First-principles data

## Co2 Fe1 (No. 62)
DFT (PBE) results
site magnetic moment (max.): 2.68 μ_B
saturation magnetization: 2.11 T
magnitude of the spin polarisation of the Fermi-level density of states: 72 %
energy advantage of parallel spin alignment over the best alternative arrangement: 170 meV per magnetic atom